First-principles data

Task: estimate the r2SCAN result for Hf2InAl (space group P4/mmm).
Answer: electrons per atom (filled shells, Al 3p) 2.2 and band centre from the Fermi level (filled shells, Al 3p) -3.03 eV

Task: estimate the r2SCAN+rVV10 result for C15H22AlNO (space group P-1).
Answer: electrons per atom (filled shells, N 2p) 3.6, band centre from the valence band top (filled shells, N 2p) -2.97 eV, electrons per atom (filled shells, H 1s) 0.7, band centre from the valence band top (filled shells, H 1s) -5.11 eV, electrons per atom (filled shells, Al 3p) 1.2 and band centre from the valence band top (filled shells, Al 3p) -3.51 eV

Q: What does r2SCAN give for V6WAl2 (space group P-31m)?
A: The electrons per atom (filled shells, V 3d) is 4.0, the band centre from the Fermi level (filled shells, V 3d) is -1.36 eV, the electrons per atom (filled shells, W 5d) is 5.0, the band centre from the Fermi level (filled shells, W 5d) is -2.52 eV, the electrons per atom (filled shells, Al 3p) is 2.6 and the band centre from the Fermi level (filled shells, Al 3p) is -3.01 eV.

Q: What does r2SCAN+U+rVV10 give for Cl6CoNi2 (space group C2/m)?
A: The electrons per atom (filled shells, Ni 3d) is 8.3, the band centre from the valence band top (filled shells, Ni 3d) is -3.04 eV, the electrons per atom (filled shells, Co 3d) is 7.2, the band centre from the valence band top (filled shells, Co 3d) is -2.85 eV, the electrons per atom (filled shells, Cl 3p) is 5.5 and the band centre from the valence band top (filled shells, Cl 3p) is -2.25 eV.

Q: What does r2SCAN give for AlLaPd (space group Pnma)?
A: The electrons per atom (filled shells, La 5d) is 2.2, the band centre from the Fermi level (filled shells, La 5d) is -2.43 eV, the electrons per atom (filled shells, La 4f) is 0.2, the band centre from the Fermi level (filled shells, La 4f) is -2.08 eV, the electrons per atom (filled shells, Pd 4d) is 9.2 and the band centre from the Fermi level (filled shells, Pd 4d) is -3.75 eV.

Task: estimate the r2SCAN result for CoAu6Zn12 (space group R-3m).
Answer: electrons per atom (filled shells, Co 3d) 8.1, band centre from the Fermi level (filled shells, Co 3d) -1.85 eV, electrons per atom (filled shells, Au 5d) 9.8, band centre from the Fermi level (filled shells, Au 5d) -4.96 eV, electrons per atom (filled shells, Zn 3d) 10 and band centre from the Fermi level (filled shells, Zn 3d) -7.71 eV

Task: estimate the r2SCAN+rVV10 result for BiInMg2 (space group P2_1/m).
Answer: electrons per atom (filled shells, Bi 6p) 4.3 and band centre from the Fermi level (filled shells, Bi 6p) -2.80 eV

Task: estimate the r2SCAN result for PtSnTb (space group P-62m).
Answer: electrons per atom (filled shells, Tb 5d) 2.1, band centre from the Fermi level (filled shells, Tb 5d) -2.90 eV, electrons per atom (filled shells, Pt 5d) 9.0, band centre from the Fermi level (filled shells, Pt 5d) -3.77 eV, electrons per atom (filled shells, Sn 5s) 1.3 and band centre from the Fermi level (filled shells, Sn 5s) -8.09 eV